Computed values

| formula | case | functional | remark | result |
|---|---|---|---|---|
| OH-terminated amorphous HfO2 (6.7 OH nm⁻²) | reaction O-H* + GaMe3 → O-GaMe2* + CH4 (GaMe3 = trimethylgallium) at a full inhibitor layer of (dimethylamino)trimethylsilane (bound by SiMe3(NMe2) + H* → SiC3H9* + C2H7N; 2.5 per nm²), less one molecule per cell,, supercell area of 1.19 nm² | ωB97M-V//r²SCAN+rVV10 | not checked against measurements; one patch of a glass that a learned potential made | transition-state energy (relative to the separated reactants) -0.60 eV; activation barrier (from the adsorbed state) 0.53 eV; shift of the transition-state energy by the inhibitor (inhibited less uninhibited surface, each at its best site) -0.23 eV; reaction energy (from the separated reactants to the adsorbed products) -2.61 eV; reaction energy (from the separated reactants to the separated products) -2.30 eV |
| amorphous SiO2 with 4.1 OH per nm² | tricarbonyl(trimethylenemethane)ruthenium adsorbed on a full inhibitor layer of (dimethylamino)dimethyl(octyl)silane (bound by SiMe2(nOct)(NMe2) + H* → SiC10H23* + C2H7N; 2.8 per nm²), 1.45 nm² cell | transition-state theory on optB88-vdW//r²SCAN+rVV10 | not checked against measurements; one patch of a glass that a learned potential made; the slab has a lower form; with estimated vibrations | Arrhenius activation energy of molecular desorption (250 °C) 0.94 eV; log10 of the rate constant of molecular desorption in s⁻¹ (150 °C) 6.4; log10 of the rate constant of molecular desorption in s⁻¹ (250 °C) 8.5; log10 of the rate constant of molecular desorption in s⁻¹ (350 °C) 10.0 |